{"formula": "rhombohedral lanthanum oxyfluoride", "case": "(0001)-oriented surface, 6.7 Å thick film", "xc": "PBEsol", "ionization energy [eV]": 5.62}
{"formula": "HfTi3N2", "sg": "Amm2", "xc": "PBEsol", "volume [Å³ per atom]": 12.8}